DFT results

PET-MAD-S 1.6+D3(BJ) (machine-learned potential) gives ordered In0.5Ga0.5Se0.5Te0.5 (space group P3m1, #156) (remark: without LO-TO splitting) a highest zone-center phonon frequency of 252 cm⁻¹. r²SCAN predicts that K4HClBr2 (space group P2/m, #10) has a volume of 32.0 Å³ per atom. r²SCAN0 predicts that ordered Cd0.75Hg0.25S0.5Se0.25Te0.25 (space group Amm2, #38) (remark: doubtful: it includes the strain energy of another functional's geometry) has an energy of mixing from Cd4S2SeTe and Hg4S2SeTe in the Amm2 structure of 10.39 meV/atom. GFN1-xTB (tight binding) gives ordered W0.75Mo0.25S1.5Se0.5 (space group P-6m2, #187) (remark: doubtful: it relaxed to a cell whose proportions differ from the given one's by over 8%) a computed gap between filled and empty levels of 0.028 eV. r²SCAN predicts that the point defect V_Sb^{0} (site 4 of 4) in ordered AlP0.125As0.375Sb0.5 (space group Pm, #6) (periodic cell with 32 atoms) has a mean outward shift of the defect site's first shell of neighbours of -0.235 Å and a largest shift of a host atom of 0.812 Å. PET-OMat-S (machine-learned potential) gives Hg substituting for Ag in AgCNS (space group Pnnm) (1 in 8) a substitution energy of 0.71 eV. rev-vdW-DF2 gives the point defect Cu_i^{0} in AgCu8Se6 (space group R-3, #148) (periodic cell with 30 atoms) a density of states within about 0.4 eV of the Fermi level of 0.485 states/eV per atom. r²SCAN predicts that the point defect Zn_Ni (12-fold site) in Ni7As2Te (space group I4/mmm, #139) (Zn doping level: 2.86%) has a lattice constant a of 3.857 Å, a lattice constant c of 17.68 Å, a mean distance from the doped site to its 12 nearest neighbours of 2.663 Å and a change in volume per atom of 0.804 %. r²SCAN gives Ta3RhPt2 (space group P4/mmm, #123) a density of states within about 0.4 eV of the Fermi level of 0.612 states/eV per atom, a shear modulus (Hill average) of 111.2 GPa, a Young's modulus (Hill average) of 292.4 GPa, an elastic constant C11 of 467.7 GPa, an elastic constant C12 of 133.4 GPa and an elastic constant C13 of 176.0 GPa. r²SCAN gives a neutral Ru vacancy (next to 2 Co, 4 Mo, 4 Rh and 2 Ru) in MoRuRhCo (space group Pm) (32-atom cell) a density of states within about 0.4 eV of the Fermi level of 0.806 states/eV per atom. r²SCAN gives a neutral Au vacancy (site 2 of 3) in MnAu3 (space group Fmmm) (32-atom cell) a density of states within about 0.4 eV of the Fermi level of 0.302 states/eV per atom, a net spin moment of the cell of 0.000 μB and a largest spin moment on one atom of 4.434 μB. PET-OMat-S (machine-learned potential) gives Bi2AsS (space group R-3m, #166) a formation energy of -0.04 eV per atom. PBEsol predicts that Ra2ScSbO6 (space group Fm-3m, #225) has a shear modulus (Hill average) of 93.17 GPa, a Young's modulus (Hill average) of 230.6 GPa, an elastic constant C11 of 256.7 GPa and an elastic constant C12 of 91.38 GPa. r²SCAN predicts that a (001)-oriented surface of AuSn2 (space group C2/c, #15) (10.7 Å thin film) (remark: doubtful) has a surface energy of 0.52 J/m². MACE-MPA-0 (machine-learned potential) predicts that Hf3Nb2C3N2 (space group I4/mmm) has a lowest optical phonon at the zone centre (negative if imaginary) of 90.64 cm⁻¹. r²SCAN gives Fe5W3B8 (space group C2) a density of 10.41 g/cm³, a mean distance to the nearest neighbour of 2.026 Å, a lattice constant a of 4.281 Å, a lattice constant b of 15.96 Å, a lattice constant c of 4.283 Å and a β of the conventional cell of 90.57 °. PET-MAD-S 1.6+D3(BJ) (machine-learned potential) gives SrAc2S2H4 (space group I4/mmm) a formation energy of -1.43 eV per atom. r²SCAN gives V substituting for Mo in Ba2CoMoO6 (space group Fm-3m) (1 in 4) a density of states within about 0.4 eV of the Fermi level of 0.275 states/eV per atom, a spin polarisation near the Fermi level of -99.59 %, a net spin moment of the cell of 13 μB and a largest spin moment on one atom of 2.810 μB. PET-OMat-S (machine-learned potential) gives Ni4SnGeS8 (space group F-43m) a volume of 18.0 Å³ per atom. HSE06 predicts that the (10-10) surface of Sc3AgIn2 (space group P-3m1) (12.8 Å film) has a density of states within about 0.2 eV of the Fermi level of 0.496 states/eV per atom. r²SCAN predicts that the point defect Ir_Si in 2H-SiC (space group P63mc, #186) (Ir doping level: 2.78%) has a lattice constant a of 3.086 Å, a lattice constant c of 5.056 Å, a mean distance from the doped site to its 4 nearest neighbours of 2.018 Å and a change in volume per atom of 0.845 %. HISS+SOC gives a sheet of BiSF (space group Pnma) (2 layers) a mean electron effective mass of 0.60 electron masses. PBEsol predicts that a (010)-oriented surface of ordered Cd0.2Zn0.8S0.6Te0.4 (space group Imm2, #44) (6.1 Å thin film) has an ionization potential of 4.80 eV. r²SCAN predicts that a (11-20)-oriented surface of V2CoNi2Si4 (space group P3m1, #156) (7.5 Å thin film) has a net magnetic moment of 0.44 μB per atom.